## PtAl, (110) film, about 9 Å thick, with In for the outermost Al
r²SCAN results
N(E) within ~0.2 eV of E$_F$: 0.444 states/eV per atom

## (10-10) Ti$_3$Rh$_4$Au surface (R-3m), slab thickness = 5.0 Å
WC results
N(E) within ~0.2 eV of E$_F$: 0.628 states/eV per atom